Computed values

## the reaction Ti(C6H6)(NH3)* → Ti(NH3)* + C6H6* on N/Ti-terminated TiN(100)
optB88-vdW//rev-vdW-DF2 results
remark: the same calculation in rev-vdW-DF2 missed its lab check
intrinsic activation energy of the surface step, from the adsorbed reactant: 1.53 eV

## CH3NC(CH3)NCH2* -> CH2NC(CH3)NCH2* + H* on δ-Ni2Si(100) with Ni termination, in the b < a < c setting
optB88-vdW//rev-vdW-DF2 results
remark: the same calculation in rev-vdW-DF2 missed its lab check
intrinsic activation energy of the surface step, from the adsorbed reactant: 1.21 eV
energy of the activated complex relative to the reactant in the gas phase: -1.54 eV